crystal & method & remark & result \\
\hline
amorphous As-Te-Ge (44 at.% Te and 9 at.% Ge, balance As) & r²SCAN with HSE06's shift & a learned potential made the glass; this method failed a lab check: Tauc gap, between like materials & computed optical band gap (Tauc) 0.761 eV \\
amorphous ITZO (In:Zn:Sn = 38:36:26) & r²SCAN+rVV10 & a learned potential made the glass & dens. 6.477 g/cm3; elastic modulus (E) 105 GPa; mean coordination of the cations 5.25; mean bond length 2.084 Å; formation energy per atom -1.71 eV atom⁻¹ \\
amorphous niobium silicon titanium oxide (Nb0.58Si0.35Ti0.07O2.29) & r²SCAN with HSE06's shift & a learned potential made the glass & computed optical band gap (Tauc) 4.38 eV; optical constant n at 633 nm 1.896 \\
amorphous Se-Ge-Sb (38 at.% Ge and 19 at.% Sb, balance Se) & r²SCAN+rVV10 & a learned potential made the glass & dens. 5.045 g/cm3; elastic modulus (E) 29.9 GPa; mean coordination 2.98; mean bond length 2.552 Å; formation energy per atom -0.0762 eV atom⁻¹ \\
amorphous Zr58Sr34Si8 oxynitride with 12% N & r2SCAN & a learned potential made the glass & static relative permittivity 17.3 \\
amorphous Ge50Sn14Se36 & r²SCAN with HSE06's shift & a learned potential made the glass; this method failed a lab check: Tauc gap, between like materials & computed optical band gap (Tauc) 0.535 eV \\
amorphous Ge-As-Te (31 at.% As and 31 at.% Te, balance Ge) & r²SCAN with HSE06's shift & a learned potential made the glass; this method failed a lab check: Tauc gap, between like materials & computed optical band gap (Tauc) 0.282 eV \\
amorphous tin indium gallium zinc oxide (Sn0.62In0.25Ga0.08Zn0.05O1.785) & r2SCAN & a learned potential made the glass & static relative permittivity 16.0 \\
amorphous silicon aluminum lanthanum oxide (Si0.5Al0.31La0.19O1.75) & r²SCAN+rVV10 & a learned potential made the glass & dens. 3.422 g/cm3; elastic modulus (E) 75.7 GPa; mean coordination of the cations 4.66; mean bond length 1.937 Å; formation energy per atom -3.20 eV atom⁻¹ \\
amorphous indium silicon zinc oxide (In0.63Si0.27Zn0.1O1.585) & r²SCAN with HSE06's shift & a learned potential made the glass & optical constant n at 633 nm 1.911 \\
amorphous Te-As-Ge (40 at.% As and 15 at.% Ge, balance Te) & r2SCAN & a learned potential made the glass & static relative permittivity 21.2 \\
amorphous Si73Ca18P9 oxide & r²SCAN+rVV10 & a learned potential made the glass & dens. 2.444 g/cm3; elastic modulus (E) 62.2 GPa; mean coordination of the cations 4.33; mean bond length 1.794 Å; formation energy per atom -2.99 eV atom⁻¹ \\
amorphous (La0.73Y0.18Al0.09)2O3 & r2SCAN & a learned potential made the glass & static relative permittivity 23.8 \\
amorphous Ge-doped SnO2 (20 cation % Ge) & r2SCAN & a learned potential made the glass & static relative permittivity 14.9 \\
amorphous Si:H (40 at.% H, 2.170 g/cm3) & r²SCAN with HSE06's shift & a learned potential made the glass; this method failed a lab check: refractive index & optical constant n at 633 nm 3.639 \\
amorphous Si33Te49Se18 & r2SCAN & a learned potential made the glass & static relative permittivity 9.52 \\
amorphous Co64P20Al16 & r2SCAN & a learned potential made the glass & dens. 7.086 g/cm3; mean coordination 11.9; mean bond length 2.508 Å; formation energy per atom -0.228 eV atom⁻¹ \\
amorphous magnesium silicon strontium oxide (Mg0.5Si0.36Sr0.14O1.36) & r2SCAN & a learned potential made the glass & formation energy per atom -2.992 eV atom⁻¹ \\
amorphous ZTO (Sn:Zn = 67:33) & r²SCAN+rVV10 & a learned potential made the glass & dens. 6.313 g/cm3; elastic modulus (E) 118 GPa; mean coordination of the cations 5.33; mean bond length 2.045 Å; formation energy per atom -1.70 eV atom⁻¹ \\
amorphous S-Ge-Sb (23 at.% Ge and 11 at.% Sb, balance S) & r²SCAN+rVV10 & a learned potential made the glass & dens. 2.999 g/cm3; elastic modulus (E) 15.1 GPa; mean coordination 2.59; mean bond length 2.296 Å; formation energy per atom -0.258 eV atom⁻¹ \\
amorphous SiMgZrON (24.4 at.% Si, 7 at.% Mg, 5.5 at.% Zr, 55.5 at.% O and 7.6 at.% N) & r²SCAN+rVV10 & a learned potential made the glass & dens. 3.049 g/cm3; elastic modulus (E) 99.2 GPa; mean coordination of the cations 4.42; mean bond length 1.819 Å; formation energy per atom -2.80 eV atom⁻¹ \\
amorphous Se-Ge-Sb (31 at.% Ge and 12 at.% Sb, balance Se) & r2SCAN & a learned potential made the glass & static relative permittivity 17.0 \\
amorphous SiAlZrON (23.4 at.% Si, 14.4 at.% Al, 3.3 at.% Zr, 26.5 at.% O and 32.4 at.% N) & r²SCAN+rVV10 & a learned potential made the glass & dens. 3.221 g/cm3; elastic modulus (E) 176 GPa; mean coordination of the cations 4.25; mean bond length 1.804 Å; formation energy per atom -1.97 eV atom⁻¹ \\
amorphous Ge34As14S29Se23 & r²SCAN+rVV10 & a learned potential made the glass & dens. 3.948 g/cm3; elastic modulus (E) 24.6 GPa; mean coordination 2.78; mean bond length 2.357 Å; formation energy per atom -0.156 eV atom⁻¹ \\